DFT results

According to r²SCAN, a Zn atom (bonded to 5 O; to 6 O without the defect; 2.58 Å from the defect) at an O vacancy (charge 0; the missing O was bonded to 1 In, 1 Ga and 2 Zn; nearest metals Ga at 1.5 Å, Zn at 1.7 Å, In at 2.3 Å, Zn at 2.6 Å and Zn at 3.3 Å) in non-crystalline InGaZnO4 (remark: such values missed their lab check; a learned potential made the glass) has a zinc-67 quadrupolar coupling C_Q of 22.9 MHz and an electric field gradient asymmetry parameter of 0.37.
According to TASK on r2SCAN geometries, Ia-3 In2O3 with 9.5×10²⁰ F atoms/cm³ occupying 2.08% of the O positions (neutral dopants on a regular lattice, r2SCAN cell of the dopant-free crystal, SOC off) (remark: not checked against measurements) has an E_F − E_C of 1.108 eV.
According to B3LYP-D4/C-PCM with 12 explicit outer waters, [Ru(HO2)(OH)(H2O)4]+ in water (octahedral, doublet, ligand bound by 1 O, protonated at O; ligand, in any protonation state: peroxide) has an average distance between Ru and the ligand's coordinating O of 1.903 Å, an average ruthenium–hydroxide bond distance of 1.999 Å, an average Ru–O_w bond distance of 2.130 Å, a no. of H-bonds donated to outer H₂O of 8 and a number of solute–outer water hydrogen bonds with the solute as acceptor of 5.
At the r2SCAN (VASP) level, the Au interstitial at an extrinsic (111) SF in Si (space group Fd-3m) (defect charge of +1) shows a Bader charge of Au at the lowest-energy site in or adjacent to the fault of -1.0 e, a minimum Au–Si separation for the most stable site at or adjacent to the fault of 2.432 Å, a gold Bader net charge away from the fault (bulk-like site) of -0.9 e and a smallest gold–silicon separation well away from the fault of 2.447 Å.
At the ωB97M(2)//PBE0-D3(BJ) level, gaseous FeI3 shows an energy of the broken-symmetry quartet relative to the sextet of 66.1 kJ/mol.
According to rev-vdW-DF2, the reaction Rh(EtCp)(cod)(g) + 9/2 CH3CH(CH3)OH(g) → Rh(s) + 9/2 CH3C(CH3)O(g) + 15/2 C2H4(g) (cod: 1,5-cyclooctadiene) (remark: this method missed its lab check, putting depositions too far uphill) has a reaction energy (electronic) of 5.96 eV, a reaction Gibbs energy at 200 °C with all gaseous species at partial pressures of 1 bar of -0.61 eV, a reaction Gibbs energy at 300 °C with all gaseous species at partial pressures of 1 bar of -1.81 eV and a reaction Gibbs energy at 400 °C with all gaseous species at partial pressures of 1 bar of -3.01 eV.
At the binary-encounter-Bethe (BEB) theory on Hartree-Fock orbitals with an ωB97M-V threshold level, gaseous FeI2(CO)3 (name: tricarbonyldiiodoiron) (remark: not checked against measurements; Hartree-Fock's electronic state may differ from DFT's; a ground state's spin is unsure) shows an ionization rate constant K_iz for Maxwellian electrons at T_e = 2 eV of 1.2e-15 m³/s, an ionization rate constant K_iz for Maxwellian electrons at T_e = 3 eV of 7.4e-15 m³/s, an ionization rate constant K_iz for Maxwellian electrons at T_e = 5 eV of 3.8e-14 m³/s and an ionization rate constant K_iz for Maxwellian electrons at T_e = 10 eV of 1.6e-13 m³/s.
According to r2SCAN+rVV10 + harmonic transition-state theory on rescaled r2SCAN geometries and vibrations, interstitial hydrogen diffusion in O2 Ru1 (space group P4_2/mnm) (w/o tunneling, ∥ [001] (fastest axis), P_H2 = 1 bar, hypothetical dilute solid solution with no compound formed) (remark: not checked against measurements; run without spin, though r2SCAN would give the crystal moments; beyond the dilute limit, so only a formal value) has a log₁₀ of the permeability Φ (atoms m⁻¹ s⁻¹) at 100 °C of 10.9.
According to r²SCAN, one added water molecule (whole or as two hydroxyls) in amorphous In-Ga oxide (In:Ga = 1:5) (charge 0, as two hydroxyls, with O bonded to Ga at 1.89 Å, In at 2.20 Å, Ga at 2.26 Å, and O bonded to Ga at 1.93 Å, Ga at 1.94 Å) (remark: a learned potential made the glass) has a wavenumber of the highest harmonic normal mode of the defect in a frozen host of 3572 cm^-1 and an average Bader charge of those O atoms of -1.29 e.
According to rev-vdW-DF2, the reaction SiHN(CH3)2* → SiN(CH3)2* + H* on Si-terminated tetragonal WSi2(112) (remark: the barrier may be too low, as DFT didn't follow the whole path) has a breaking Si-H bond distance at the TS of 2.15 Å, an imaginary frequency of the transition state (magnitude, rigid slab) of 76 cm^-1, a net QTAIM charge on the adsorbate in the transition state of -0.42 e and a zero-point vibrational energy correction to the forward reaction barrier of -0.05 eV.
According to r2SCAN+rVV10, an isolated slab with 6 metal-atom layers built from bulk ferroelectric Pca21 HfO2 in the (100) orientation (polar axis: c, supercell: 1×2 (51 Å²), surfaces: bare, defects per supercell: 2 La_Hf + 1 V_O, dopant position: outermost cation layer) (remark: not checked against measurements; the doped film is only metastable) has a solution energy (hexagonal La2O3 consumed, monoclinic HfO2 formed) of -0.558 eV per La and a ΔE_vac(doped) − ΔE_vac(undoped) with ΔE_vac taken as dopant-side face minus far face of -2.11 eV.
According to rev-vdW-DF2, Ru(0001) with adsorbed CH3CH(CH3)CH2CH(CH3)CH3 has a longest C-C bond length in the adsorbate of 1.54 Å and a carbon–hydrogen bond length in the adsorbate of 1.14 Å.
At the LAK on r2SCAN geometries level, a Zn atom (bonded to 3 O and 1 H; to 4 O without the defect; 2.02 Å from the defect) at an O vacancy holding one H (charge +1; as H on metal; the missing O was bonded to 4 Zn; nearest metals Zn at 2.0 Å, Zn at 2.0 Å, Zn at 2.0 Å, Zn at 3.0 Å and Zn at 3.4 Å) in a-InGaZnO (In:Ga:Zn = 1:1:4) (remark: such values missed their lab check; a learned potential made the glass) shows a zinc-67 quadrupolar coupling C_Q of 38.0 MHz.
At the r2SCAN with HSE06 band edges level, tungsten incorporated on the aluminum sublattice in zinc-blende AlAs (remark: a charge may not be stable) shows a lower limit of the stable charge states of -1 e.
According to RPBE//rev-vdW-DF2, the reaction Ti(cyclo[CCHCHCHCH])(CH3)2(Cp)* → Ti(CH3)2(Cp)* + cyclo[CCHCHCHCH]* on N/Ti-terminated TiN(100) (remark: only an estimate, as no saddle converged) has an activation barrier relative to the adsorbed reactant of 0.28 eV.
At the transition-state theory on optB88-vdW//r2SCAN+rVV10 (no better than guessing on published processes) level, the initial uptake of (2,4-dimethylpentadienyl)(ethylcyclopentadienyl)ruthenium after the inhibitor butanal (100 Pa; a layer with a one-molecule gap in each cell wherever it stays) on bare TiN(100) surface relative to an amorphous Si3N4 surface with NH2 and NH densities of 4.3 and 4.3 nm⁻² (at 10 Pa precursor) (remark: r2SCAN+rVV10 missed its lab check on sticking probabilities; first steps on ideal surfaces, not a film's selectivity; one patch of a glass that a learned potential made; the slab has a lower form; this approach missed its lab check on selectivity; uptake on Si3N4 may be too low; uptake on TiN(100) may be too low) shows a log₁₀ of the uptake selectivity ratio, TiN(100) over Si3N4, at 250 °C of -31.8 and a log₁₀ of the uptake selectivity ratio, TiN(100) over Si3N4, at 350 °C of -27.7.
At the r2SCAN+rVV10 level, the reaction Ru(tmm)(CO)3 → Ru(tmm)(CO)2* + CO (Ru(tmm)(CO)3 = tricarbonyl(trimethylenemethane)ruthenium) at a full inhibitor layer of (dimethylamino)dimethyl(3,3,3-trifluoropropyl)silane (bound by SiMe2(C2H4CF3)(NMe2) + H* → SiC5H10F3* + C2H7N; 0.7 per nm²) on methylated a-SiO2 slab modeling SiOCH, bearing 2.8 Si-CH3 groups and 1.4 OH groups per nm² (A = 1.45 nm² per cell) (remark: one patch of a glass that a learned potential made; the slab may have a lower form) shows a net Bader charge of the reacting O atom at the TS of -1.67 e, a net Bader charge of the reacting Ru atom at the TS of 0.85 e and a net Bader charge of the reacting C atom at the TS of 1.17 e.
According to r²SCAN, interstitial H next to interstitial N in monoclinic HfO2 (space group P21/c) (net spin 0 μB at charge 0 and 1 μB at charge -1) (remark: one charge is never the lowest (negative U); such values missed their lab check) has a reorganisation energy λ for q = 0, starting at the q = -1 equilibrium geometry of 2.50 eV, an electron–phonon coupling strength (Huang–Rhys factor) in charge state 0, from the geometry of charge state -1 of 46, an effective vibrational quantum ħΩ at charge 0 along the generalized coordinate Q between charge states 0 and -1 of 52 meV and an effective vibrational quantum ħΩ at charge -1 along the generalized coordinate Q between charge states 0 and -1 of 37 meV.
According to rev-vdW-DF2//r2SCAN+rVV10, the reaction Zn* + 2 F* + NH3(g) → Zn vacancy + ZnF(NH2)(g) + HF(g) at a top Zn atom (originally bonded to 4 F and 1 O) on fluorinated ZnO(10-10) in the wurtzite structure, 11.9×10¹⁴ F/cm² (surface area of 1.34 nm² per cell) (remark: r2SCAN+rVV10 missed its lab check on which materials etch; the surface is metastable, as it has a lower form) has an overall reaction energy, normalized per atom removed of 2.63 eV.
At the ωB97M-V//ωB97X-D3(BJ) level, the gas-phase ion-pair formation e⁻ + Se(OH) → Se⁺ + OH⁻ + e⁻ (remark: not checked against measurements) shows a thermochemical threshold E_th(0 K) of 10.82 eV.
According to r2SCAN-D4//PBE0-D3(BJ), the gas-phase reaction Hf(NMe2)3(acac) → Hf(NMe2)2(acac) + NMe2 (acac: acetylacetonato) (remark: not checked against measurements) has a bond dissociation enthalpy, ΔH_298 of 279.1 kJ/mol.
According to ωB97M-V/C-PCM//B3LYP-D4, the aqueous oxidation of the Si-H bond of Si(SiH3)(CH3)(OH)-H (a cluster model of silicon with carbon) by peracetic acid (3 additional explicit water molecules, 1 M etchant, stepwise oxidation) (remark: this method missed its lab check) has a reactant-complex free energy at 25 °C, referenced to the free reactants of 23.7 kJ/mol, a Gibbs free energy of the first transition state (Si-O bond formation) relative to the separated reactants at 25 °C of 107.2 kJ/mol, a Gibbs free energy change for forming the intermediate adduct from the separated reactants at 25 °C of 96.2 kJ/mol, a TS2 free energy at 25 °C referenced to infinitely separated reactants (H-O bond making, Si-H and O-O bond breaking) of 126.1 kJ/mol and a Gibbs free energy change from the separated reactants to the product complex at 25 °C of -429.5 kJ/mol.
According to rev-vdW-DF2, the splitting of surface-bound BOC(CH3)(CHC(CH3)(O)) into surface-bound acac and one B adatom on the (110) face of Mo (acac: acetylacetonate) (remark: this method missed its lab check) has an activation barrier relative to the adsorbed reactant of 1.00 eV.
According to binary-encounter-Bethe (BEB) theory on Hartree-Fock orbitals with an ωB97M-V threshold, gaseous AsOF3 (name: trifluorooxoarsenic) (remark: not checked against measurements) has a total ionization cross section at an incident electron energy of 200 eV of 5.99 Å², a total ionization cross section at an incident electron energy of 500 eV of 3.96 Å² and a total ionization cross section at an incident electron energy of 1000 eV of 2.52 Å².